{"formula": "ordered BiOBr0.5Cl0.5", "sg": "Imma", "xc": "PBE+D3(BJ)", "theoretical smallest direct gap [eV]": 2.621}
{"formula": "SnGe2N4", "sg": "P21/m", "case": "(010) surface, 4.8 Å film", "xc": "MACE-MPA-0+D3(BJ) (machine-learned potential)", "surface energy [J/m2]": 1.75}